NiAg3In8 (P422) / PBEsol (remark: doubtful: it includes the strain energy of another functional's geometry) / formation energy referenced to the I4/mcm phases of AgIn₂ and NiIn₂ 15.44 meV per atom